Calculated properties

Q: What does r2SCAN meta-GGA give for an O atom (bonded to 1 In and 3 Zn; 3.28 Å from the defect) at an O vacancy (charge +2; the missing O was bonded to 3 Zn; nearest metals Zn at 2.1 Å, Zn at 2.2 Å, Zn at 2.8 Å, Zn at 2.8 Å and Zn at 3.2 Å) in amorphous InZnO_x (In/Zn = 1/2) (remark: such values missed their lab check; a learned potential made the glass)?
A: The quadrupole coupling C_Q of ¹⁷O is 1.51 MHz and the field-gradient asymmetry η is 0.58.

Q: What does LAK on r2SCAN geometries give for an O atom (bonded to 3 In at 2.05 to 2.22 Å) in amorphous InZnO_x (In/Zn = 5/1) (defect-free, quenched sample 3) (remark: such values missed their lab check; a learned potential made the glass)?
A: The quadrupole coupling C_Q of ¹⁷O is -3.05 MHz.

Task: estimate the HSE06 on r2SCAN geometries result for an O atom (bonded to 3 Ga and 1 Zn; 3.11 Å from the defect) at an O vacancy holding two H (charge +2; as one H on metal and a hydroxyl; the missing O was bonded to 2 Ga and 1 Zn; nearest metals Ga at 1.7 Å, Zn at 2.0 Å, Ga at 2.5 Å, Zn at 2.9 Å and Ga at 3.1 Å) in amorphous GaZnO_x (Ga/Zn = 2/1) (remark: such values missed their lab check; a learned potential made the glass; includes a lasting rearrangement of the glass).
Answer: quadrupole coupling C_Q of ¹⁷O -1.80 MHz

Task: estimate the LAK on r2SCAN geometries result for an O atom (bonded to 1 Ga and 2 Zn; 2.34 Å from the defect) at interstitial H (charge -1; as H on metal; nearest metals Zn at 1.6 Å, Ga at 1.9 Å, Ga at 2.7 Å, Zn at 2.7 Å and Zn at 3.6 Å) in amorphous 1:3:2 indium-gallium-zinc oxide (remark: such values missed their lab check; a learned potential made the glass; usually not the lowest form at this charge).
Answer: quadrupole coupling C_Q of ¹⁷O 5.16 MHz

Q: What does LAK on r2SCAN geometries give for an O atom (bonded to 1 Ga and 3 Zn; 3.02 Å from the defect) at interstitial H (charge +1; as a hydroxyl; nearest metals Ga at 2.4 Å, Ga at 2.5 Å, Zn at 2.6 Å, Zn at 2.7 Å and Ga at 2.9 Å) in amorphous 1:3:6 indium-gallium-zinc oxide (remark: such values missed their lab check; a learned potential made the glass)?
A: The quadrupole coupling C_Q of ¹⁷O is -3.27 MHz.

Task: estimate the LAK on r2SCAN geometries result for an O atom (bonded to 4 In; 3.97 Å from the defect) at interstitial H (charge -1; as a hydroxyl; nearest metals In at 2.4 Å, In at 2.6 Å, In at 2.6 Å, In at 2.9 Å and In at 2.9 Å) in a-In2O3 (remark: such values missed their lab check; a learned potential made the glass; it may ionize in a larger cell; metals trap two of the electrons, and in HSE06 such forms are almost never as stable as charge +1; includes a lasting rearrangement of the glass; the sign means little, as η is near 1).
Answer: quadrupole coupling C_Q of ¹⁷O -1.54 MHz

Q: What does r2SCAN with semicore states give for an O atom (bonded to 1 In and 2 Ga at 1.83 to 2.13 Å) in amorphous 1:2:1 indium-gallium-zinc oxide (defect-free, quenched sample 8) (remark: such values missed their lab check; a learned potential made the glass)?
A: The quadrupole coupling C_Q of ¹⁷O is 5.84 MHz.

Task: estimate the LAK on r2SCAN geometries result for an O atom (bonded to 1 In and 2 Ga; 3.45 Å from the defect) at an O vacancy (charge 0; the missing O was bonded to 3 In; nearest metals In at 1.6 Å, In at 1.9 Å, In at 2.3 Å, In at 3.3 Å and In at 3.5 Å) in amorphous InGaO_x (In/Ga = 2/1) (remark: such values missed their lab check; a learned potential made the glass).
Answer: quadrupole coupling C_Q of ¹⁷O 4.00 MHz

Q: What does HSE06 on r2SCAN geometries give for an O atom (bonded to 2 In and 2 Zn; 3.50 Å from the defect) at an O vacancy (charge 0; the missing O was bonded to 3 In and 1 Zn; nearest metals In at 1.8 Å, In at 2.0 Å, Zn at 2.5 Å, In at 2.7 Å and In at 3.5 Å) in amorphous InZnO_x (In/Zn = 1/3) (remark: such values missed their lab check; a learned potential made the glass; it may ionize in a larger cell)?
A: The quadrupole coupling C_Q of ¹⁷O is -1.56 MHz.

Q: What does r2SCAN meta-GGA give for an O atom (bonded to 3 Ga; 2.97 Å from the defect) at an O vacancy with one H 2.8 Å away (charge -1; as H on metal; the missing O was bonded to 3 Ga; the metals nearest to the vacant site are Ga at 1.5 Å, Ga at 1.7 Å, Ga at 2.2 Å, Ga at 3.2 Å and Ga at 3.3 Å) in amorphous InGaO_x (In/Ga = 1/5) (remark: such values missed their lab check; a learned potential made the glass; metals trap two of the electrons, and in HSE06 such forms are almost never as stable as charge +1)?
A: The quadrupole coupling C_Q of ¹⁷O is 4.74 MHz and the field-gradient asymmetry η is 0.37.

Q: What does LAK on r2SCAN geometries give for an O atom (bonded to 2 Ga and 2 Zn; 3.14 Å from the defect) at interstitial H (charge -1; as H on metal; nearest metals Zn at 1.7 Å, Zn at 1.7 Å, Ga at 2.6 Å, Ga at 3.0 Å and Zn at 3.4 Å) in amorphous Ga-Zn oxide (Ga:Zn = 1:1) (remark: such values missed their lab check; a learned potential made the glass; the structure isn't a minimum in HSE06; usually not the lowest form at this charge)?
A: The quadrupole coupling C_Q of ¹⁷O is -3.45 MHz.

Q: What does LAK on r2SCAN geometries give for an O atom (bonded to 2 In and 2 Zn; 2.55 Å from the defect) at interstitial H (charge -1; as H on metal; nearest metals In at 1.8 Å, In at 1.9 Å, Zn at 2.8 Å, Ga at 2.9 Å and Zn at 3.2 Å) in amorphous 5:1:3 indium-gallium-zinc oxide (remark: such values missed their lab check; a learned potential made the glass; usually not the lowest form at this charge)?
A: The quadrupole coupling C_Q of ¹⁷O is 0.84 MHz.

Q: What does HSE06 on r2SCAN geometries give for an O atom (bonded to 1 In and 2 Ga; 3.50 Å from the defect) at an O vacancy holding one H (charge +1; as H on metal; the missing O was bonded to 2 Ga and 1 Zn; nearest metals Ga at 1.7 Å, Ga at 1.7 Å, Zn at 2.6 Å, Ga at 3.5 Å and Zn at 3.5 Å) in amorphous 2:3:1 indium-gallium-zinc oxide (remark: such values missed their lab check; a learned potential made the glass; includes a lasting rearrangement of the glass)?
A: The quadrupole coupling C_Q of ¹⁷O is -3.89 MHz.

Task: estimate the r2SCAN meta-GGA result for an O atom (bonded to 3 Ga; to 4 Ga without the defect; 3.05 Å from the defect) at an O vacancy (charge +2; the missing O was bonded to 3 Ga; nearest metals Ga at 1.6 Å, Ga at 2.2 Å, Ga at 2.6 Å, Ga at 3.3 Å and Ga at 3.4 Å) in amorphous GaZnO_x (Ga/Zn = 5/1) (remark: such values missed their lab check; a learned potential made the glass; includes a lasting rearrangement of the glass; the sign means little, as η is near 1).
Answer: quadrupole coupling C_Q of ¹⁷O -4.37 MHz and field-gradient asymmetry η 0.97

Task: estimate the LAK on r2SCAN geometries result for an O atom (bonded to 3 In and 1 Zn at 2.01 to 2.27 Å) in amorphous 2:1:3 indium-gallium-zinc oxide (defect-free, quenched sample 6) (remark: such values missed their lab check; a learned potential made the glass).
Answer: quadrupole coupling C_Q of ¹⁷O 2.44 MHz

Q: What does LAK on r2SCAN geometries give for an O atom (bonded to 1 In and 2 Ga at 1.81 to 2.18 Å) in amorphous In-Ga oxide (In:Ga = 1:1) (defect-free, quenched sample 5) (remark: such values missed their lab check; a learned potential made the glass)?
A: The quadrupole coupling C_Q of ¹⁷O is 4.16 MHz.

Task: estimate the r2SCAN meta-GGA result for an O atom (bonded to 3 In and 1 Ga; 3.28 Å from the defect) at an O vacancy holding one H (charge -1; as H on metal; the missing O was bonded to 2 In, 1 Ga and 1 Zn; nearest metals In at 1.7 Å, Ga at 1.8 Å, Zn at 2.3 Å, In at 2.5 Å and Zn at 3.8 Å) in amorphous In-Ga-Zn oxide (In:Ga:Zn = 4:1:1) (remark: such values missed their lab check; a learned potential made the glass; metals trap two of the electrons, and in HSE06 such forms are almost never as stable as charge +1).
Answer: quadrupole coupling C_Q of ¹⁷O 2.69 MHz and field-gradient asymmetry η 0.27

Q: What does LAK on r2SCAN geometries give for an O atom (bonded to 2 Ga and 1 Zn; 2.92 Å from the defect) at an O vacancy (charge +2; the missing O was bonded to 3 Ga; nearest metals Ga at 2.4 Å, Ga at 2.8 Å, Ga at 2.9 Å, Ga at 3.2 Å and Ga at 3.3 Å) in amorphous 1:4:1 indium-gallium-zinc oxide (remark: such values missed their lab check; a learned potential made the glass; includes a lasting rearrangement of the glass)?
A: The quadrupole coupling C_Q of ¹⁷O is 3.51 MHz.

Q: What does r2SCAN meta-GGA give for an O atom (bonded to 4 In; 2.86 Å from the defect) at an O vacancy holding two H (charge 0; as two H on metals; the missing O was bonded to 3 In and 1 Zn; nearest metals Zn at 1.9 Å, In at 2.1 Å, In at 2.2 Å, In at 2.8 Å and In at 3.0 Å) in amorphous InZnO_x (In/Zn = 1/1) (remark: such values missed their lab check; a learned potential made the glass)?
A: The quadrupole coupling C_Q of ¹⁷O is -1.39 MHz and the field-gradient asymmetry η is 0.78.

Q: What does HSE06 on r2SCAN geometries give for an O atom (bonded to 1 Ga and 3 Zn; to 1 Ga and 2 Zn without the defect; 3.55 Å from the defect) at interstitial H (charge +1; as a hydroxyl; nearest metals Zn at 2.5 Å, Ga at 2.5 Å, Zn at 2.5 Å, Zn at 2.6 Å and Zn at 2.7 Å) in amorphous Ga-Zn oxide (Ga:Zn = 1:5) (remark: such values missed their lab check; a learned potential made the glass)?
A: The quadrupole coupling C_Q of ¹⁷O is 3.16 MHz.

Task: estimate the LAK on r2SCAN geometries result for an O atom (bonded to 1 In, 1 Ga and 2 Zn; 2.90 Å from the defect) at interstitial H (charge -1; as H on metal; nearest metals In at 1.8 Å, In at 1.9 Å, Zn at 2.7 Å, Zn at 3.0 Å and In at 3.2 Å) in amorphous 2:1:1 indium-gallium-zinc oxide (remark: such values missed their lab check; a learned potential made the glass; usually not the lowest form at this charge).
Answer: quadrupole coupling C_Q of ¹⁷O 3.47 MHz

Task: estimate the HSE06 on r2SCAN geometries result for an O atom (bonded to 4 Ga; 3.67 Å from the defect) at an O vacancy holding one H (charge -1; as H on metal; the missing O was bonded to 3 Ga; nearest metals Ga at 1.5 Å, Ga at 1.7 Å, Ga at 2.0 Å, Ga at 3.1 Å and Ga at 3.3 Å) in a-Ga2O3 (remark: such values missed their lab check; a learned potential made the glass; metals trap two of the electrons).
Answer: quadrupole coupling C_Q of ¹⁷O 1.48 MHz

Q: What does r2SCAN meta-GGA give for an O atom (bonded to 1 Ga and 3 Zn; 3.79 Å from the defect) at an O vacancy (charge +2; the missing O was bonded to 1 Ga and 3 Zn; nearest metals Zn at 2.1 Å, Zn at 2.3 Å, Zn at 2.5 Å, Ga at 3.1 Å and Zn at 3.3 Å) in amorphous GaZnO_x (Ga/Zn = 1/2) (remark: such values missed their lab check; a learned potential made the glass; includes a lasting rearrangement of the glass)?
A: The quadrupole coupling C_Q of ¹⁷O is -2.45 MHz and the field-gradient asymmetry η is 0.49.

Task: estimate the HSE06 on r2SCAN geometries result for an O atom (bonded to 1 In and 2 Ga; to 1 In and 3 Ga without the defect; 3.33 Å from the defect) at an O vacancy holding one H (charge -1; as H on metal; the missing O was bonded to 2 In and 1 Ga; nearest metals In at 1.6 Å, Ga at 1.8 Å, In at 2.5 Å, Ga at 3.1 Å and Ga at 3.3 Å) in amorphous InGaO_x (In/Ga = 1/2) (remark: such values missed their lab check; a learned potential made the glass; metals trap two of the electrons, and in HSE06 such forms are almost never as stable as charge +1).
Answer: quadrupole coupling C_Q of ¹⁷O 3.55 MHz